DFT results

SrAl2As2O7 (R32) by r²SCAN -> optical dielectric constant 2.94, ε_0 − ε_∞ 3.89, refr. index 1.71, birefringence 0.094, reflectivity below the band gap 0.069, electronic polarizability α_e 17.3 Å³ per formula unit
CrY2SbO7 (Imma) by r²SCAN+U and HSE06 -> ν of the strongest IR band 413 cm⁻¹, highest infrared intensity among the vibrational modes 1672 km/mol, total infrared intensity 9066 km/mol, highest LO frequency of the IR-active modes 784 cm⁻¹
SrB12H12 (P31c) by r²SCAN -> average on-site force constant of Sr 62 N/m, average on-site force constant of B 447 N/m, average on-site force constant of H 152 N/m
CrZnMg2N4 (I-42m) by r²SCAN (remark: without LO-TO splitting) -> highest Γ-point phonon frequency 860 cm⁻¹